First-principles data

At the optB88-vdW level, neutral Al on the Ru site (AlRu) (next to 4 Al, 9 Cu and 1 Ru) in trigonal Ru2Cu7Al3 (P3m1, no. 156) (36 atoms/cell) shows an electronic density of states near the Fermi level (within about 0.4 eV) of 0.429 states/eV per atom. According to HSE06, a neutral Pt vacancy (next to 4 Pd, 6 Pt and 2 Zn) in Pt5Pd2Zn (C2/m) (32-atom cell) has an electronic density of states near the Fermi level (within about 0.4 eV) of 0.711 states/eV per atom.